formula & system & method & remark & share of the conduction band minimum on layer 5 from the bottom [%] & share of the conduction band minimum on layer 6 from the bottom [%] \\
\hline
6-layer WS2 film with layer sequence AbA BcB AbA BcB CaC BcB (anion sites in capitals, lettered from the bottom) & sites lettered from the bottom, anions in capitals & r2SCAN+rVV10 & not checked against measurements & 8 & 2 \\
a 6-layer stack of BN in Ab Ca Bc Ca Ab Bc stacking & sites lettered from the bottom, anions in capitals & r2SCAN+rVV10 & not checked against measurements & 38 & 26 \\